1. LuScTi2O7 (C2/c): HSE06 hybrid DFT computed band gap 5.4 eV